Calculated properties

Within B3LYP-D4/C-PCM, the second intermediate in the aqueous cleavage of the Hf-O bond of Hf(OSiH3)2(OH)-OSiH3 (a cluster model of a silicate of Hf) by HF2⁻ (3 further explicit waters, etchant at 1 mol/L, a path on which the metal first binds the new group; at this point: with the bond whole and a new group other than water on the metal) is found to have a r(Hf–O_leaving) of 2.093 Å.